Σ19 (331)[1-10] symmetric tilt grain boundary in fcc Ir, tension normal to the boundary at 0 K, lateral lattice fixed, 28-site bicrystal, minimum width 2.7 Å, boundary spacing 13 Å, 450 eV cutoff / DFT (r2SCAN) / mean lateral stress at the peak normal stress (tension positive) 23.3 GPa / shear stress on the boundary plane at the peak normal stress 0.0 GPa
B in an interstitial site at the Σ5 (210)[001] symmetric tilt grain boundary of fcc Cu, one B atom per 0.14 nm² of GB area, tension normal to the GB at 0 K, lateral lattice parameters fixed, 30-site bicrystal, minimum width 3.6 Å, GB spacing 12 Å / DFT (r2SCAN) / mean lateral stress at the peak normal stress (tension positive) 17.2 GPa / shear stress on the boundary plane at the peak normal stress 0.0 GPa
interstitial B at the Σ5 (310)[001] symmetric tilt grain boundary in CsCl-type NiAl, one B atom per 0.52 nm² of boundary, pulled along its normal at 0 K with the lateral lattice held, 112-site bicrystal 5.7 Å across at its narrowest with boundaries 13 Å apart / DFT (r2SCAN) / mean lateral stress at the peak normal stress (tension positive) 17.2 GPa / shear stress on the boundary plane at the peak normal stress 0.0 GPa